the Σ5 (001) twist grain boundary in rock-salt TiN | DFT-r2SCAN | shortest N-N distance: 2.70 Å | shortest N-Ti distance: 1.93 Å | shortest Ti-Ti distance: 2.76 Å
(11-28) TB in WC-type TaN | DFT-r2SCAN | shortest N-N distance: 2.56 Å | shortest N-Ta distance: 2.05 Å | shortest Ta-Ta distance: 2.73 Å